Calculated properties

LiAl2F7 (C2/c) by DFT-r2SCAN => bulk modulus 58 GPa
Be2GeO4 (Pnnm) by DFT-r2SCAN => bulk modulus 225 GPa
Ti3ZnN (Pm-3m) by DFT-r2SCAN => bulk modulus 174 GPa
Li2GaC3 (P-3m1) by DFT-r2SCAN => bulk modulus 80 GPa
Ba3Ru4O12 (Im-3m) by DFT-r2SCAN => bulk modulus 177 GPa
TlMgBO3 (P213) by DFT-r2SCAN => bulk modulus 64 GPa
Sr2HfNbO6 (P21/c) by r2SCAN+rVV10 => bulk modulus 173 GPa
Sc3CoGa2Al9 (P4/mmm) by DFT-r2SCAN => bulk modulus 99 GPa
OsTeSe (P213) by r2SCAN+rVV10 => bulk modulus 157 GPa
Ca2PbZr3O9 (Pnma) by DFT-r2SCAN => bulk modulus 163 GPa
CaHf5TiTaCo7Sb7As (R3m) by DFT-r2SCAN => bulk modulus 127 GPa
NaPd3B2 (P6/mmm) by DFT-r2SCAN => bulk modulus 158 GPa
In3SbTe2 (Immm) by r2SCAN+rVV10 => bulk modulus 53 GPa
Lu3BiMo2O12 (P2/c) by r2SCAN+U => bulk modulus 166 GPa
TlPbZrTaO6 (R3m) by DFT-r2SCAN => bulk modulus 145 GPa
WRe4Al4 (I4/mmm) by DFT-r2SCAN => bulk modulus 245 GPa